Computed values

When a Si dangling bond (backed by two Si and one O) with added H near the interface of SiO2 on Si(001) (model 3) (0.8 Å into the Si from interface 2) is calculated with r2SCAN meta-GGA (remark: one site in one model; a lower structure may be missing; the same calculation in HSE06 missed its lab check), the binding energy referenced to interstitial hydrogen 8.3 Å inside the silicon (positive when bound, Fermi level at the silicon valence band edge) is 1.82 eV, the E_bind w.r.t. interstitial H lying 8.3 Å into the Si (mid-gap Fermi energy in Si, positive for exothermic binding) is 2.48 eV and the binding energy relative to interstitial H at a depth of 8.3 Å in the Si (positive if bound) with the Fermi level at the Si conduction band minimum is 2.43 eV.
We ran r2SCAN ΔSCF on r2SCAN+rVV10 geometries on a C atom (in C10H10Co2O4; bonded to H, C and Co, and to Ir of the surface) of reacted dicobalt hexacarbonyl tert-butylacetylene (split into C10H10Co2O4 (on Ir), CO (on Ir and O) and CO2 (with O from the slab, with no bond to the surface)) on Ir(111)-(2×2) with 0.25 ML of O in fcc sites (adsorbed at an areal density of 0.98/nm²) (remark: its lab check passed, but had no case like this; other products may be lower) and found that its C 1s BE (vs. E_F, one-point calibration to experiment) is 283.03 eV.
We ran rev-vdW-DF2 on the reaction Al(C2H5)F* → AlF* + C2H5* on Al/Rh-terminated RhAl(110) (remark: this method missed its lab check) and found that its transition-state energy relative to the adsorbed reactant is 0.62 eV.
When the reaction MoCp(NH)* + H* → Mo(NH)* + CpH* on Mo/N-terminated β-Mo2N(001) is calculated with r2SCAN+rVV10//rev-vdW-DF2 (remark: this method puts whole depositions too far uphill; the program warned about an electronic state), the reaction energy with each species adsorbed separately is 1.27 eV.
When the gas-phase ion-pair formation e⁻ + GeMe3(vinyl) → GeMe2(vinyl)⁺ + CH3⁻ + e⁻ is calculated with B2GP-PLYP-D3(BJ)//ωB97X-D3(BJ) (remark: not checked against measurements), the thermochemical reaction threshold ΔE(0 K) is 9.55 eV.
When the reaction cyclo[C(CHCH)CHCHCHCHCH]* → cyclo[C(CHC)CHCHCHCHCH]* + H* on Mo(111) is calculated with optB88-vdW//rev-vdW-DF2 (remark: not checked against measurements), the reaction energy with each species adsorbed separately is -0.59 eV.
When barium-doped ZrO2 in the polar Pca2_1 phase, Ba on 3.12% of cation sites with compensating V_O on 1.56% of O sites ((111)-oriented film at -1% epitaxial strain, biaxial, one Zr31BaO63 special quasirandom structure, uniform switching through the Pbcm phase, oxygen ions passing through the cation planes) is calculated with HSE06 on r2SCAN+rVV10 geometries (remark: not checked against measurements), the ferroelectric switching barrier is 148.2 meV per formula unit.
We ran PBE0-D3(BJ) on the gas-phase reaction SnMe3(NiPr2) → SnMe3(NHiPr) + propene (remark: not checked against measurements) and found that its reaction enthalpy ΔH_r at T = 298 K is 70.4 kJ mol⁻¹ and its ΔS_rxn at 298 K and 1 bar is 195 J/(mol K).
We ran PBEsol + Landauer transport on the (1 0 0) antiphase boundary with Al excess and displacement vector 1/2[1 -1 1] in CsCl-structured OsAl (remark: the same calculation in r2SCAN missed its lab check on pure metals' clean boundaries) and found that its areal resistance is 2.89 fΩ m², its mean electron reflection probability is 78.4 % and its Landauer–Büttiker conductance per unit area is 0.2715 ×10¹⁵ S/m².
When an isolated pair of neutral I and Lu atoms (lowest electronic state found, head-on collision, by centre-of-mass energy) is calculated with scalar-relativistic Hartree-Fock (remark: not checked against measurements), the minimum internuclear distance at a collision energy of 1 eV is 2.151 Å, the minimum internuclear distance at a collision energy of 3 eV is 2.064 Å, the minimum internuclear distance at a collision energy of 10 eV is 1.872 Å, the minimum internuclear distance at a collision energy of 30 eV is 1.613 Å, the minimum internuclear distance at a collision energy of 100 eV is 1.277 Å and the minimum internuclear distance at a collision energy of 300 eV is 0.999 Å.
When single Zn atom on free-standing ML 1T-ZrS2 with a top-bottom S vacancy pair at the shortest possible separation is calculated with rev-vdW-DF2 on r2SCAN+rVV10 geometries (remark: the same calculation in r2SCAN+rVV10 missed its lab check; the empty opening is metastable), the maximum binding energy over all sites, relative to the free atom (positive = bound) is 0.85 eV, the transition-state energy relative to the isolated atom, for passage through the sheet is -0.08 eV, the lowest-energy-site energy with respect to an adatom on the pristine monolayer is -0.90 eV and the E_TS for penetration vs. adatom on the pristine sheet is -0.13 eV.
We ran r2SCAN-D4//ωB97X-D3(BJ) on the gas-phase dissociation Al(OiPr)2 → Al(OiPr) + OiPr (remark: not checked against measurements) and found that its bond dissociation energy D_0 is 2.89 eV.
When slip by 1/3[1-100] on (0001) in Re in P63/mmc (under 2% compressive biaxial strain in the plane) is calculated with r2SCAN meta-GGA (remark: not checked against measurements), the γ_usf with in-plane atomic positions held fixed and relaxation along the plane normal is 738 mJ/m², the normalised shear displacement at the peak of the γ-line, out-of-plane relaxation only is 0.56, the peak restoring shear stress from the GSFE curve, normal-only relaxation is 12.99 GPa and the GSFE at full slip (normal relaxation only) is 205 mJ/m².
When a fluorine–vacancy defect pair (FC–VSi) in 4H-SiC (4H polytype, charge -2, spin 1/2, on the hexagonal site of Si and the quasi-cubic site of C, about C1 symmetry, nucleus: Si with 4 C at 1.83 to 1.91 Å, 1.83 Å from the atom with the most spin) is calculated with r2SCAN on HSE06 geometries (remark: the isotropic part lacks core polarization), the ²⁹Si a_iso is 30.5 MHz and the axial spin-dipolar term b of the ²⁹Si A-tensor (A∥ = a_iso + 2b) is 0.65 MHz.
We ran HISS on interstitial F in amorphous In-Ga-Zn oxide (In:Ga:Zn = 1:3:2) (at a site where it rests at charge -1 as a fluoride ion, with F bonded to Ga at 1.93 Å, Zn at 2.34 Å, Fermi level at the conduction band minimum, against ½F2) (remark: a learned potential made the glass; not checked against measurements; one site in one model) and found that its formation energy of the defect in the -1 charge state is -4.14 eV.
We ran r2SCAN+rVV10 on wurtzite Ga0.75Sc0.25N doped with 2.08% Lu on the cation sites (relaxed lattice parameters and positions (zero stress), one Ga35Sc12LuN48 SQS, no configurational averaging) (remark: this method missed its lab check) and found that its ion-clamped dielectric constant perpendicular to c is 5.71 and its electronic dielectric constant along [0001] is 5.85.
We ran PBEsol ΔSCF on r2SCAN+rVV10 geometries on a Cl atom (bonded to Al; accepting an H bond from O) of intact adsorbed AlCl on SiO2(101) (α-cristobalite, single SiOH: 4.9 nm⁻²) (adsorbed at an areal density of 0.61/nm²) (remark: its lab check passed, but had no case like this; at best metastable, as a reacted form is lower) and found that its BE(Cl 2p3/2) relative to E_vac of the surface prior to adsorption (single-line experimental calibration) is 204.15 eV.
We ran B2GP-PLYP-D3(BJ)//ωB97X-D3(BJ) on the gas-phase dissociative electron attachment e⁻ + TeH(SMe) → Te(SMe)⁻ + H (remark: not checked against measurements) and found that its thermochemical reaction threshold ΔE(0 K) is 0.56 eV.
We ran B2GP-PLYP-D3(BJ)//ωB97X-D3(BJ) on the gas-phase ion-pair formation e⁻ + FSO3H → SO2F⁺ + OH⁻ + e⁻ (parent molecule: fluorosulfonic acid) (remark: not checked against measurements) and found that its thermochemical reaction threshold ΔE(0 K) is 12.68 eV.
We ran ωB97M-V//ωB97X-D3(BJ) on gaseous SnF3(NH2) (name: amidotrifluorotin) and found that its energy of the relaxed cation relative to the cation at the neutral geometry is -1.02 eV and its change in anion energy upon geometry optimization from the neutral structure is -1.12 eV.
When an In atom (bonded to 6 O at 2.06 to 2.40 Å) in glassy In2O3 (quenched sample no. 4, free of defects) is calculated with LAK on r2SCAN geometries (remark: such values missed their lab check, which had only other elements; a learned potential made the glass; the sign means little, as η is near 1), the C_Q(¹¹⁵In) is 242 MHz.
When the gas-phase protolysis ZrF4 + HI → ZrF3I + HF is calculated with PW6B95-D3(BJ)//ωB97X-D3(BJ) (remark: the same calculation in ωB97M-V missed its lab check on transition metals' reaction enthalpies), the enthalpy change of the reaction at 298 K is 36.6 kJ mol⁻¹.
When the arsenic interstitial (As_i) in hexagonal GaN (in the most stable geometry along its diffusion pathway) is calculated with DD-r2SCAN (remark: a rival form or path lies close; not checked against measurements), the algebraically smallest eigenvalue of P_ij, the elastic dipole tensor, in the +3 charge state with E_F at the valence-band edge (positive if the crystal expands) is 23.7 eV, the median eigenvalue of P_ij for q = +3 and E_F = E_v (positive = lattice expansion) is 28.7 eV and the P_1 in the +3 charge state for E_F = E_v (elastic dipole principal values ordered P_1 ≥ P_2 ≥ P_3, positive for dilatation of the crystal) is 33.4 eV.
We ran r2SCAN+rVV10 on the reaction Si-O + H2O → Si-OH + H-O of one molecule with one Si-O bond in amorphous La2Si2O7 (at one 1.59 Å bond picked for a low transition state, with the attacked Si bonded to 4 O, and the leaving O to 1 Si and 2 La at angles of 105° and 141° to the bond) (remark: this method missed its lab check on reaction energies; a learned potential made the glass; other bonds change too; the search is unsure in glasses with a metal; the attacked bond doesn't fully break) and found that its Δ_rG at 25 °C and gas partial pressures of 1 bar each is 0.16 eV, its Δ_rG at 400 °C and gas partial pressures of 1 bar each is 0.82 eV and its Δ_rG at 900 °C and gas partial pressures of 1 bar each is 1.66 eV.